DFT results

[LDA] MnP-type ZrTe [Pnma]: DOS near EF (about ±0.2 eV) = 0.404 states/eV per atom
[PBEsol] diaspore-type HGaO2, gallium-site lead (Pb_{Ga}), 25% Pb doping: lattice parameter a = 10.29 Å, b = 3.093 Å, cell length c = 4.592 Å, mean distance between the dopant and its 6 nearest neighbours = 2.313 Å, volume change per atom = 12.18 %
[PBE+D3] Sn2Ge3 [Cm]: DOS near EF (about ±0.4 eV) = 0.071 states/eV per atom
[rSCAN] trigonal AlGaNP [P3m1]: calculated gap between the highest occupied and lowest unoccupied levels = 0.000 eV
[PBE+D3(BJ)] orthorhombic AlMg3BS6 [Pmn21] (remark: doubtful: it includes the strain energy of another functional's geometry): mixing enthalpy with respect to Pnnm Mg3B2S6 and Pnnm Mg3Al2S6 = 6.485 meV/atom
[PBE] trigonal NbSi2C3 [P3m1], neutral vacancy on the silicon sublattice (V_{Si}) (site 1 of 2), 24-atom cell, chemical potentials of the pure elements: E_f = 5.4 eV
[LDA] ScInN2 [R-3m], C substituting for N, 1 in 14 (remark: doubtful: the moment doesn't fit the electron count, so bands are partly filled on this k-mesh): net magnetic moment of the simulation cell (spin only) = 0.704 μ_B, largest on-site spin moment = 0.161 μ_B
[PBE] scheelite-type yttrium vanadate: calculated electronic band gap = 2.7 eV [measured: YVO4 (I41/amd): band gap = 3.8 eV]
[PBEsol] tetragonal ordered Si0.5Ge2.5N4 [I-4] (remark: doubtful): hole eff. mass (directional harmonic avg.) = 1.488 mₑ
[LDA] monoclinic PtSnS2Se2 [P2/m], 2D form, 1-layer-thick film: VBM depth below vacuum = 6.1 eV
[MACE-MPA-0 (machine-learned potential)] tetragonal Al2CuNi [P4/mmm], (110) facet, 4.1 Å slab: γ_surf = 1.3 J/m²
[PBE] hexagonal close-packed aluminium, neutral vacancy (V_{Al}), 48-atom cell, chemical potentials of the pure elements (remark: doubtful: it includes the strain energy of another functional's geometry): E_f = 0.5 eV [measured: Al (Fm-3m): vacancy formation energy = 0.67 eV (monovacancy)]
[MACE-MPA-0 (machine-learned potential)] BiSbSe3, bismuth-site magnesium (Mg_{Bi}) in a sheet, on 1 of 4 sublattice sites: ΔE_sub = -1.6 eV
[r²SCAN] CaGa2 [P63/mmc], (10-10) surface, 3.8 Å film: mean nearest-neighbor separation = 2.639 Å, slab thickness between the outermost nuclei = 2.033 Å, smallest interatomic separation = 2.376 Å
[PBE] triclinic Sr5Sb3O12 [P-1]: calculated electronic band gap = 0.0 eV
[PBEsol] cubic cesium hexabromoselenate(IV) [Fm-3m], (111) facet, 6.2 Å slab: γ_surf = 0.1 J/m²